Calculations on a Mg atom (in C7H9MgO3; bonded to C, and to 3 O of the surface) of the adsorbed product of the step O-Mg(EtCp)* + O3 → O-Mg(EtCpO3)* (earlier: Mg(EtCp)2 binds at O-H and loses EtCp as EtCpH) on α-cristobalite SiO2(101) surface with 4.9 single silanol groups per nm² (adsorbed at an areal density of 0.61/nm²) with r2SCAN on r2SCAN+rVV10 geometries (remark: the product may have lower forms) yield an initial-state Bader charge of Mg (no core hole) of 1.67 e, a q_Bader(Mg) with the core hole (hole charge included) of 2.15 e and a ΔN_Bader of the adsorbate (core-hole state minus ground state, overestimates charge transfer) of 0.21.

Calculations on F on O's site next to Mg on Ti's site in tetragonal SrTiO3 in I4/mcm (charge -1, on the O site with 2 Ti at 1.96 Å and 4 Sr at 2.76 Å, atom: Mg with 5 O at 1.99 to 2.02 Å and 1 F at 2.00 Å, part of the defect) with r2SCAN yield a ground-state partial charge on magnesium from Bader analysis of 1.67 e.